{"compound": "Si-I", "system": "N_Si-B_Si associate, charge -1, spin 1/2, about C3v symmetry, nucleus: Si with 4 Si at 2.36 to 2.38 Å, 3.78 Å from the atom with the most spin, mean of 6 alike", "method": "r2SCAN on HSE06 geometries", "remark": "sensitive to the k-mesh", "Voronoi spin population of the atom [electrons]": 0.012}
{"compound": "4H-SiC", "space_group": "P6_3mc", "system": "N_i-P_Si associate, 4H polytype, charge +1, spin 1/2, on the quasi-cubic site of Si, about C1 symmetry, nucleus: Si with 4 C at 1.82 to 1.89 Å, 1.82 Å from the atom with the most spin", "method": "r2SCAN on HSE06 geometries", "Voronoi spin population of the atom [electrons]": 0.000}
{"compound": "A-type La2O3", "system": "Al_La, charge +1, spin 1/2, about Cs symmetry, nucleus: La with 7 O at 2.34 to 2.80 Å, 2.8 Å from the atom with the most spin, mean of 2 alike", "method": "HSE", "Voronoi spin population of the atom [electrons]": -0.005, "atomic p spin population ρ_p (PAW sphere) [electrons]": -0.001, "d-projected spin magnetization within the atom's PAW sphere [electrons]": -0.002, "atomic f spin population ρ_f (PAW sphere) [electrons]": -0.001}
{"compound": "wurtzite GaN", "space_group": "P6_3mc", "system": "Va_Ga-Fe_Ga associate, charge -3, spin 5/2, about C1 symmetry, nucleus: Fe with 4 N at 1.83 to 2.03 Å, part of the defect and with the most spin", "method": "PBEsol on HSE06 geometries", "Voronoi spin population of the atom [electrons]": 3.760}
{"compound": "quartz (SiO2)", "space_group": "P3_221", "system": "Cu_Si, charge -1, spin 1, about C2 symmetry, nucleus: Si with 4 O at 1.60 to 1.62 Å, 5.91 Å from the atom with the most spin, mean of 2 alike", "method": "r2SCAN on HSE06 geometries", "Voronoi spin population of the atom [electrons]": 0.001}
{"compound": "InGaZnO4", "space_group": "P2/m", "system": "Ag on Ga's site, Ga and Zn ordered in rows, charge -1, spin 1/2, about Cs symmetry, nucleus: O with 1 Ga at 1.90 Å, 2 Zn at 2.02 Å and 1 Ag at 2.15 Å, 2.15 Å from the atom with the most spin", "method": "r2SCAN on HSE06 geometries", "Voronoi spin population of the atom [electrons]": 0.171}
{"compound": "ZB InP", "system": "P_i, charge +2, spin 1/2, about C3v symmetry, nucleus: P with 4 In at 2.50 to 2.57 Å, 4.93 Å from the atom with the most spin, mean of 3 alike", "method": "HSE", "remark": "this charge is never the stable one", "Voronoi spin population of the atom [electrons]": 0.011, "l = 0 projected spin population in the atom's PAW sphere [electrons]": 0.001, "atomic p spin population ρ_p (PAW sphere) [electrons]": 0.006}
{"compound": "HfSiO4", "space_group": "I4_1/amd", "system": "Al_Si, charge 0, spin 1/2, about Cs symmetry, nucleus: Si with 4 O at 1.62 to 1.64 Å, 3.95 Å from the atom with the most spin", "method": "DD-PBE0 on HSE06 geometries", "remark": "a lower, rearranged state exists", "Voronoi spin population of the atom [electrons]": 0.000}
{"compound": "monoclinic HfO2", "space_group": "P2_1/c", "system": "F_i-F_O associate, charge -1, spin 1/2, on the O site with 3 Hf at a mean 2.08 Å, about C1 symmetry, nucleus: Hf with 7 O at 2.04 to 2.21 Å, 4.06 Å from the atom with the most spin", "method": "HSE", "Voronoi spin population of the atom [electrons]": 0.019, "l = 0 projected spin population in the atom's PAW sphere [electrons]": 0.001, "d-projected spin magnetization within the atom's PAW sphere [electrons]": 0.017}
{"compound": "θ-Al2O3", "system": "Va_Al, charge -2, spin 1/2, on the Al site with 4 O at a mean 1.77 Å, about Cs symmetry, nucleus: Al with 4 O at 1.75 to 1.77 Å, 4.31 Å from the atom with the most spin, mean of 2 alike", "method": "PBEsol on HSE06 geometries", "Voronoi spin population of the atom [electrons]": 0.001}
{"compound": "wurtzite ZnO", "space_group": "P6_3mc", "system": "Va_Zn-Mg_Zn associate, charge -1, spin 1/2, about Cs symmetry, nucleus: Zn with 4 O at 1.96 to 1.99 Å, 4.81 Å from the atom with the most spin, mean of 2 alike", "method": "PBEsol on HSE06 geometries", "Voronoi spin population of the atom [electrons]": 0.003}
{"compound": "β-Si3N4", "space_group": "P6_3/m", "system": "As_N, charge -3, spin 1/2, on the N site with 3 Si at a mean 1.74 Å, about C1 symmetry, nucleus: Si with 3 N at 1.78 to 1.84 Å and 1 As at 2.33 Å, 2.33 Å from the atom with the most spin", "method": "r2SCAN on HSE06 geometries", "remark": "this charge is never the stable one", "Voronoi spin population of the atom [electrons]": 0.166}
{"compound": "rutile SnO2", "system": "H_i-Va_Sn associate, charge -2, spin 1/2, about C1 symmetry, nucleus: Sn with 6 O at 2.05 to 2.08 Å, 4.0 Å from the atom with the most spin", "method": "PBEsol on HSE06 geometries", "Voronoi spin population of the atom [electrons]": -0.001}
{"compound": "zinc-blende SiGe", "space_group": "F-43m", "system": "P on Ge's site next to a vacancy of Si, an ordered alloy, charge 0, spin 1/2, about Cs symmetry, nucleus: Ge with 4 Si at 2.40 to 2.41 Å, 3.99 Å from the atom with the most spin, mean of 2 alike", "method": "HSE", "Voronoi spin population of the atom [electrons]": 0.037, "l = 0 projected spin population in the atom's PAW sphere [electrons]": 0.003, "atomic p spin population ρ_p (PAW sphere) [electrons]": 0.020, "d-projected spin magnetization within the atom's PAW sphere [electrons]": 0.001}
{"compound": "m-ZrO2", "system": "H_i-F_O associate, charge +1, spin 1/2, on the O site with 3 Zr at a mean 2.09 Å, about C1 symmetry, nucleus: Zr with 6 O at 2.11 to 2.21 Å and 1 F at 2.23 Å, with the most spin", "method": "r2SCAN on HSE06 geometries", "remark": "this charge is never the stable one", "Voronoi spin population of the atom [electrons]": 0.358}
{"compound": "cubic Y2O3", "space_group": "Ia-3", "system": "vacancy of Y, charge +2, spin 3/2, on the Y site with 6 O at a mean 2.28 Å, about C2 symmetry, nucleus: Y with 6 O at 2.20 to 2.40 Å, 2.4 Å from the atom with the most spin, mean of 2 alike", "method": "r2SCAN on HSE06 geometries", "remark": "the state is in doubt; the ground state is unsure", "Voronoi spin population of the atom [electrons]": -0.005}
{"compound": "sinoite (Si2N2O)", "system": "Va_Si-Va_O associate, charge -1, spin 1/2, about C1 symmetry, nucleus: Si with 1 O at 1.64 Å and 3 N at 1.69 to 1.76 Å, 1.69 Å from the atom with the most spin", "method": "PBEsol on HSE06 geometries", "Voronoi spin population of the atom [electrons]": 0.007}
{"compound": "zinc blende GaAs", "space_group": "F-43m", "system": "F_As, charge +1, spin 1/2, about Cs symmetry, nucleus: F with 2 Ga at 2.04 to 2.05 Å, part of the defect, 3.13 Å from the atom with the most spin", "method": "PBEsol on HSE06 geometries", "remark": "this charge is never the stable one", "Voronoi spin population of the atom [electrons]": 0.075}